DFT results

According to r²SCAN+rVV10, ordered LaCoGe$_{0.5}$Si$_{0.5}$ in P4mm has a formation energy of -0.6 eV per atom.
According to DFT (PBEsol), BaNNbO$_2$ in P4mm has a formation energy of -2.3 eV per atom.
At the r2SCAN meta-GGA level, ZnCdSSe in Pmc21 shows a formation energy of -0.9 eV per atom.
According to r²SCAN-L, Ca$_3$Mn$_2$O$_5$ in Immm (remark: doubtful: it includes the strain energy of another functional's geometry) has a formation energy of -2.6 eV per atom.
According to PBEsol+SOC, CuZn$_2$Zr$_3$ in P4mm (remark: doubtful: it includes the strain energy of another functional's geometry) has a formation energy of -0.2 eV per atom.
According to PET-OMat-S (machine-learned potential), CsInTe$_2$ in I$\bar{4}$m2 has a formation energy of -0.7 eV per atom.
According to DFT (PBEsol), Lu3Cu2AgO6 in C2/m has a formation energy of -2.3 eV per atom.
At the PET-OMat-S (machine-learned potential) level, Zr2TaSi2 in P4/mbm shows a formation energy of -0.8 eV per atom.
According to PET-MAD-S 1.6 (machine-learned potential), ordered Cs$_{0.5}$Rb$_{0.5}$CaP in P4mm has a formation energy of -1.0 eV per atom.
At the TM level, Sr2ZnCuAs2 in P-6m2 shows a formation energy of -0.7 eV per atom.
At the r2SCAN meta-GGA level, Na2RhO2F in P-3m1 shows a formation energy of -1.9 eV per atom.
At the DFT-LDA level, AgAl$_3$Cu$_2$Sc$_2$Zr in Amm2 (remark: doubtful: it includes the strain energy of another functional's geometry) shows a formation energy of -0.4 eV per atom.